{"formula": "Zr3TaC2", "sg": "Pm", "xc": "OFR2", "density of states N(E) averaged over approximately EF ± 0.4 eV [states/eV per atom]": 0.724}
{"formula": "NbWGe₂Si₂", "sg": "C2/m", "xc": "PET-OMAD-S (machine-learned potential)", "G_VRH [GPa]": 129.7, "modulus of elasticity (Hill average) [GPa]": 311.6, "Poisson's ratio (Hill)": 0.201, "isotropic aggregate VP [km s⁻¹]": 6.190, "shear sound speed (polycrystalline) [km s⁻¹]": 3.786, "Debye temperature from elastic constants [K]": 508.9}
{"formula": "Pd6Mn5Fe", "sg": "C2/m", "xc": "HSE06 hybrid DFT", "remark": "not the ground state", "density of states N(E) averaged over approximately EF ± 0.4 eV [states/eV per atom]": 0.293, "spin polarization ratio near the Fermi energy [%]": -22.90, "largest atomic spin magnetic moment [Bohr magnetons]": 4.441}
{"formula": "Y₅ScPt₃Pd₃", "sg": "Imm2", "xc": "MACE-MPA-0 (machine-learned potential)", "mean atomic volume [Å³/atom]": 21.0}
{"formula": "MgBiF₆", "sg": "R3̄m", "case": "at 8 GPa", "xc": "DFT (PBEsol)", "mean atomic volume [Å³/atom]": 11.8}
{"formula": "LaBiIn2O6", "sg": "P-6m2", "xc": "SevenNet-l3i5 (machine-learned potential)", "B0 [GPa]": 126}
{"formula": "TiSnTaS₆", "sg": "P3m1", "case": "+1% [112̄0] uniaxial strain", "xc": "r2SCAN+D3(BJ)", "mean atomic volume [Å³/atom]": 20.6}
{"formula": "Mg₃IrO₆", "sg": "R3̄", "xc": "MACE-MPA-0 (machine-learned potential)", "mean atomic volume [Å³/atom]": 11.2}
{"formula": "krypton (Kr)", "sg": "R3̄m", "xc": "r2SCAN+D4", "remark": "doubtful: it includes the strain energy of another functional's geometry", "energy relative to hcp [meV per atom]": 0.31}
{"formula": "Tl₂SnH₅F", "sg": "I4mm", "xc": "optPBE-vdW", "remark": "doubtful", "hole effective mass (harmonic mean over directions) [m_0]": 1.031}
{"formula": "Au₂Pb₅", "sg": "R3̄m", "xc": "DFT (PBEsol)", "remark": "without LO-TO splitting", "top zone-centre optical mode [1/cm]": 103}
{"formula": "Pb₂CdO₃", "sg": "I4/mmm", "xc": "MS2", "computed energy gap [eV]": 1.18}
{"formula": "La₂NiPdZn", "sg": "Imm2", "xc": "OFR2", "density of states N(E) averaged over approximately EF ± 0.2 eV [states/eV per atom]": 0.798}
{"formula": "tetragonal lead tungsten oxide", "xc": "DFT (PBEsol)", "density [g/cm^3]": 8.501, "average distance from each atom to its closest neighbor [Å]": 1.925, "a [Å]": 5.457, "c [Å]": 11.94, "mean Pb-site bond distance (CN = 8) [Å]": 2.609, "lab value": "density 8.12 g/cm³ (stolzite), a = 5.44, c = 12.01 Å (tetragonal)"}
{"formula": "LaMnNP", "sg": "P4/nmm", "case": "ferromagnetic (110) planes stacked antiferromagnetically", "xc": "DFT-LDA", "density of states N(E) averaged over approximately EF ± 0.4 eV [states/eV per atom]": 0.628, "largest atomic spin magnetic moment [Bohr magnetons]": 0.312}
{"formula": "HfZrCoSi₂", "sg": "I4̄m2", "xc": "MACE-MPA-0 (machine-learned potential)", "remark": "without LO-TO splitting", "top zone-centre optical mode [1/cm]": 510}